ScPtPdCd [I$\bar{4}$m2] | GGA-PBEsol | ΔH$_{f}$: -0.80 eV/atom
BaPt$_{2}$Ag$_{2}$Au [Cccm] | r²SCAN+rVV10 | ΔH$_{f}$: -0.37 eV/atom